vacuum-separated Hf0.5Zr0.5O2 (111) slab containing 6 cation planes and constructed from the non-centrosymmetric orthorhombic structure (space group Pca2_1), polar axis c, Hf and Zr in alternate planes, with 1 × (OH⁻ added on the positive face and H⁺ added on the negative face), doped with 1 Si for Hf per 45 Å² cell, dopants in the outermost cation layer at the polarization's negative face | r2SCAN+rVV10 (remark: not checked against measurements; includes a lasting rearrangement of the host) | ⟨ECoN⟩ of Si 4.0 | average length of the bonds formed by silicon 1.642 Å | mean Si Bader charge 3.20 e | bond-vector change averaged over bonds far from the dopants 0.00 Å